DFT results

BaCuGe3 in I4mm, (100) surface, 6.8 Å film | DFT-PBEsol | calculated energy gap: 0.0 eV
Zr2TiNb2N5(110) in I4mm, 6.6 Å thick layer | DFT-r2SCAN | calculated energy gap: 0.0 eV
KLi2F3 in I4/mmm, (100) surface, 5.6 Å film | r²SCAN+D3(BJ) | calculated energy gap: 6.8 eV
Ba4CuZn(101) in P4/mmm, 11.5 Å thick layer | DFT-HSE06 | calculated energy gap: 0.0 eV
Bi2Se3 in P-3m1 | N12-SX | calculated energy gap: 1.2 eV [experimental value: Bi2Se3 (tetradymite, R-3m): band gap = 0.27 eV (298 K)]
Y2ScN3(010) in Immm, 4.8 Å thick layer | HISS | calculated energy gap: 2.1 eV
Co3PdNi6(010) in P2_1/m, 7.0 Å thick layer | HISS | calculated energy gap: 0.0 eV
Ca3Mg6SbP2As3 in P31m | PBEsol+D3(BJ) | calculated energy gap: 1.2 eV
Ti3Zn2O, (001) film, about 8 Å thick (on the ordered crystal's own axes), with Cr for the outermost Ti | DFT-r2SCAN | calculated energy gap: 0.0 eV
BaMgN4 in C2 | DFT-r2SCAN | calculated energy gap: 0.0 eV
Sc2AgGa(110) in P4/mmm, 4.7 Å thick layer | DFT-HSE06 | calculated energy gap: 0.0 eV
ZrRhCuSi2(100) in I-4m2, 7.5 Å thick layer | HISS | calculated energy gap: 0.0 eV
Li2PbO3 in C2/c | DFT (LDA) | calculated energy gap: 1.2 eV
InSeO3F in P-1 | DFT-HSE06 | calculated energy gap: 4.7 eV
RbNiBr3(11-20) in P6_3/mmc, 10.9 Å thick layer | HSEsol (remark: not the ground state) | calculated energy gap: 2.8 eV
MgSc4PtCu2(10-10) in R-3m, 6.7 Å thick layer | HISS | calculated energy gap: 0.0 eV
SrRuNiSi2(100) in I-4m2, 8.0 Å thick layer | DFT-r2SCAN | calculated energy gap: 0.0 eV
Hg2SeTe(100) in Pmn2_1, 6.7 Å thick layer | LAK | calculated energy gap: 0.9 eV
HfVGe(100) in P4/nmm, 14.6 Å thick layer | DFT-HSE06 | calculated energy gap: 0.0 eV
Sc2AsTe in R-3m | r²SCAN+rVV10 | calculated energy gap: 0.0 eV
NiFe(100) in P4/nmm, 3.7 Å thick layer | vdW-DF-cx | calculated energy gap: 0.0 eV
ScHf2N3(11-20) in P-3m1, 9.5 Å thick layer | DFT-r2SCAN | calculated energy gap: 0.0 eV
PtTe, (101)-oriented slab, ~14 Å thick, outermost Te replaced by O | DFT-HSE06 | calculated energy gap: 0.7 eV
Ti2Ge(11-20) in P6_3/mmc, 13.4 Å thick layer | HISS+SOC | calculated energy gap: 0.0 eV
Hf3S4Se2 in P31m, free-standing 2D crystal, thickness 1 layer | HSE06+D3 | calculated energy gap: 1.8 eV
In2S3 in Cm, sheet, 1 layer | HSE06+D3 | calculated energy gap: 2.4 eV [experimental value: bulk In2S3 (I41/amd): band gap = 2.1 eV]
Ca6HfSe6S2 in I4/mmm | r²SCAN0 | calculated energy gap: 3.8 eV
V3WCr in C2/m | N12 | calculated energy gap: 0.0 eV
Fr2Ni3Te4 in Fmmm | HISS | calculated energy gap: 1.8 eV
Ag4SiSe4 in Cm, (010) surface, 17.6 Å film | HISS | calculated energy gap: 1.0 eV
Bi2SSe2(010) in Pnma, 6.1 Å thick layer | DFT-HSE06 | calculated energy gap: 2.1 eV
Y3Sb2S(10-10) in P-3m1, 14.4 Å thick layer | DFT-PBEsol | calculated energy gap: 0.0 eV